DFT results

When F/NH-terminated β-Si₃N₄(0001) (6.0 F/nm², 6.0 NH/nm²) after adsorption of 1.3 HF/nm² (periodic surface cell, 1.50 nm² in area) is calculated with r²SCAN+rVV10 (remark: a rebuilt layer, which a real surface needn't reach), the highest occupied state of the slab's upper half relative to the vacuum level is -6.33 eV and the conduction band minimum of the slab's upper half relative to vacuum is -1.04 eV.